LDA run on ordered Ba0.5Sr0.5Cl2 in P4/mmm finished: energy of mixing from SrCl2 and BaCl2 in the Fm-3m structure = 7.335 meV/atom